compound, system, theory, remark, "segregation energy at the most stable site, relative to a substitutional site in bulk IrAl (negative = favorable segregation) [eV]"
Zn substituting for Al at the Σ3 (112)[1-10] symmetric tilt grain boundary in CsCl-type IrAl, one solute atom per 0.88 nm², RPBE, not checked against measurements, -0.03
silicon substituted for iridium at the coincidence interface of IrAl(110) and oxygen-terminated alpha-quartz SiO₂(0001), "1.27 nm² of interface per solute atom, surface cell ratio 10:6, relative rotation 0°, residual SiO₂ strain 1.4% / -0.6%", r2SCAN, "not checked against measurements; an idealized interface, with no sites tried inside the SiO2; the partner has distorted; the host has moments that may be an artifact", -6.11